{"formula": "amorphous In-Ga oxide (In:Ga = 2:1)", "case": "In atom (bonded to 6 O; 3.89 Å from the defect) at an O vacancy holding one H (charge +1; as H on metal; the missing O was bonded to 4 In; nearest metals In at 2.2 Å, In at 2.2 Å, In at 2.4 Å, In at 2.6 Å and In at 3.6 Å)", "xc": "r²SCAN", "remark": "such values missed their lab check, which had only other elements; a learned potential made the glass", "C_Q(¹¹⁵In) [MHz]": -116, "EFG asymmetry parameter η": 0.65}
{"formula": "a-InZnO (In:Zn = 1:1)", "case": "In atom (bonded to 4 O; to 5 O without the defect; 2.44 Å from the defect) at an O vacancy holding one H (charge +1; as H on metal; the missing O was bonded to 1 In and 2 Zn; nearest metals Zn at 1.8 Å, Zn at 1.9 Å, In at 2.4 Å, In at 3.4 Å and Zn at 3.5 Å)", "xc": "LAK on r2SCAN geometries", "remark": "such values missed their lab check, which had only other elements; a learned potential made the glass", "C_Q(¹¹⁵In) [MHz]": 280}
{"formula": "a-InGaO (In:Ga = 1:1)", "case": "In atom (bonded to 5 O at 2.08 to 2.17 Å), quenched structure 8, no defects", "xc": "r²SCAN", "remark": "such values missed their lab check, which had only other elements; a learned potential made the glass", "C_Q(¹¹⁵In) [MHz]": 172, "EFG asymmetry parameter η": 0.37}
{"formula": "amorphous In₂O₃ (a-In₂O₃)", "case": "In atom (bonded to 4 O; to 5 O without the defect; 2.30 Å from the defect) at an O vacancy (charge 0; the missing O was bonded to 4 In; nearest metals In at 1.9 Å, In at 2.1 Å, In at 2.3 Å, In at 2.8 Å and In at 3.9 Å)", "xc": "r²SCAN", "remark": "such values missed their lab check, which had only other elements; a learned potential made the glass; the structure isn't a minimum in HSE06; it may ionize in a larger cell", "C_Q(¹¹⁵In) [MHz]": -224, "EFG asymmetry parameter η": 0.03}
{"formula": "a-InZnO (In:Zn = 1:2)", "case": "In atom (bonded to 5 O; 3.96 Å from the defect) at an O vacancy with one H 2.4 Å away (charge -1; as H on metal; the missing O was bonded to 2 In and 2 Zn; the metals nearest to the vacant site are In at 1.8 Å, Zn at 2.2 Å, In at 2.4 Å, Zn at 2.4 Å and Zn at 3.5 Å)", "xc": "HSE06 on r2SCAN geometries", "remark": "such values missed their lab check, which had only other elements; a learned potential made the glass; it may ionize in a larger cell; metals trap two of the electrons, and in HSE06 such forms are almost never as stable as charge +1", "C_Q(¹¹⁵In) [MHz]": 300}
{"formula": "amorphous In-Ga-Zn-O (In:Ga:Zn = 10:1:1)", "case": "In atom (bonded to 5 O at 2.11 to 2.17 Å), quenched structure 6, no defects", "xc": "HSE06 on r2SCAN geometries", "remark": "such values missed their lab check, which had only other elements; a learned potential made the glass", "C_Q(¹¹⁵In) [MHz]": 267}
{"formula": "amorphous In-Ga-Zn-O (In:Ga:Zn = 3:2:1)", "case": "In atom (bonded to 5 O and 1 H; to 5 O without the defect; 2.01 Å from the defect) at an O vacancy holding one H (charge +1; as H on metal; the missing O was bonded to 2 In, 1 Ga and 1 Zn; nearest metals In at 2.0 Å, In at 2.1 Å, Ga at 2.7 Å, Zn at 2.9 Å and Zn at 3.0 Å)", "xc": "HSE06 on r2SCAN geometries", "remark": "such values missed their lab check, which had only other elements; a learned potential made the glass", "C_Q(¹¹⁵In) [MHz]": -156}
{"formula": "amorphous In-Ga-Zn oxide (In:Ga:Zn = 3:1:1)", "case": "In atom (bonded to 6 O at 2.10 to 2.35 Å), defect-free, quenched sample 8", "xc": "HSE06 on r2SCAN geometries", "remark": "such values missed their lab check, which had only other elements; a learned potential made the glass", "C_Q(¹¹⁵In) [MHz]": -208}